Simulation summary

compound	case	functional	remark	O 1s binding energy shift without final-state effects, relative to the O average in the defect-free film [eV]	initial-state O 1s core-level binding energy shift relative to the same atom in the defect-free structure [eV]
amorphous InGaZnO$_{4}$ (a-InGaZnO$_{4}$)	O atom (of a hydroxyl; neighbours Zn at 1.93 Å (which has 4 O), In at 2.13 Å (6 O), Zn at 2.17 Å (5 O); H at 0.979 Å; 0.98 Å from the defect) at interstitial H (charge +1; as a hydroxyl; nearest metals Zn at 2.2 Å, Zn at 2.4 Å, In at 2.5 Å, Ga at 2.7 Å and Ga at 2.8 Å)	r²SCAN	not checked against measurements; a learned potential made the glass; without the cell's charged background, about 0.2 eV higher per unit of positive charge; with the core hole its sign may differ	0.75	0.53